DFT results

Compound; Space group; Functional; Relative change in cell volume on going from DFT to auxiliary-field QMC [%]
Cs2Te; Fm-3m; AFQMC on the volume (against r2SCAN+rVV10); -0.3
MgZn2GaN3; R3m; AFQMC on the volume (against r2SCAN); 1.1